DFT results

- LaCuAlSi2 (I-4m2): HSE density of states within about 0.2 eV of the Fermi level 0.353 states/eV per atom